Calculated properties

Q: What does optB88-vdW//rev-vdW-DF2 give for CCHCC_ads on ruthenium (10-11) (remark: the same calculation in rev-vdW-DF2 missed its lab check)?
A: The formation energy (against CH4(g) and H2(g)) is 4.34 eV.